Calculated properties

DFT-r2SCAN predicts that Be₃Cd₄Si₃O₁₂Se (P-43n, #218) has an electron effective mass m* of 0.42 m_0.
DFT-r2SCAN predicts that Ga₂Ir₃Ca (P6/mmm, #191) has a spectral width of the hyperbolic regime of 0.00 eV and a mean ε2 over 800–2500 nm (interband only, no Drude term) of 42.
DFT-r2SCAN predicts that Li₂PdS₂O₈ (P-1, #2) has a conduction-band density-of-states effective mass of 20 m_0, an electron effective density of states (Nc) at 300 K of 2.3e+21 cm⁻³, a splitting between the lowest and second-lowest conduction bands of 3.74 eV, an effective mass (holes) of 12 m_0, a hole DOS effective mass of 14 m_0 and an effective density of states at the valence band edge at 300 K of 1.4e+21 cm⁻³.
DFT-r2SCAN predicts that Sc2MgGaC (P4/mmm) has a Sc 3d electron count per atom (filled states) of 1.8, an occupied Sc 3d band center relative to the Fermi level of -1.91 eV, a Ga 4s electron count per atom (filled states) of 1.4, an occupied Ga 4s band center relative to the Fermi level of -6.05 eV, a Ga 4p electron count per atom (filled states) of 2.9 and an occupied Ga 4p band center relative to the Fermi level of -1.47 eV.